Simulation summary

| Crystal | Functional | Remark | Thermodynamic threshold (T = 0 K) [eV] |
|---|---|---|---|
| gas-phase ion-pair formation e⁻ + SnMeCl2 → SnMeCl⁺ + Cl⁻ + e⁻ | r²SCAN-D4//ωB97X-D3(BJ) | not checked against measurements | 7.52 |
| process CH(g) + e⁻ → C⁺(g) + H(g) + 2e⁻ | CCSD(T)//ωB97X-D3(BJ) | not checked against measurements | 14.62 |
| the gas-phase dissociative electron attachment e⁻ + Hf(OMe)4(NHMe2) → Hf(OMe)3(NHMe2) + OCH3⁻ | ωB97M-V//ωB97X-D3(BJ) | not checked against measurements | 3.70 |
| gas-phase dissociative ionization e⁻ + Mo(CO)2(PMe3) → Mo(CO)(PMe3)⁺ + CO + 2 e⁻ | B2GP-PLYP-D3(BJ)//ωB97X-D3(BJ) | not checked against measurements | 8.60 |